## C8H8Br2 (space group P21/c, no. 14)
r²SCAN+rVV10 results
formation energy: -0.06 eV/atom

## AgAl7 (space group R-3m, no. 166)
r²SCAN results
width of hyperbolic range: 0.00 eV
mean interband ε2 from 800 to 2500 nm: 101

## Ba2TaNbO6 (space group Fm-3m, no. 225)
r²SCAN results
mean Bader basin volume (Ba): 21.3 Å³
mean Bader basin volume (Ta): 9.7 Å³
mean Bader basin volume (Nb): 10.4 Å³
mean Bader basin volume (O): 12.5 Å³

## La3AlSn2 (space group Pnma, no. 62)
r²SCAN results
formation energy: -0.77 eV/atom

## C6H4F8N2P4 (space group P-1, no. 2)
r²SCAN results
r2SCAN gap without the coupling: 4.35 eV

## YMgNpO6 (space group P-31c, no. 163)
r²SCAN results
r2SCAN gap without the coupling: 1.24 eV

## La2AlSb4 (space group P-4m2, no. 115)
r²SCAN+rVV10 results
permittivity at 633 nm (ε1): 10
permittivity at 633 nm (ε2): 10

## In3UBr7 (space group P1, no. 1)
r²SCAN+U results
mean Bader basin volume (In): 32.6 Å³
mean Bader basin volume (U): 20.6 Å³
mean Bader basin volume (Br): 38.2 Å³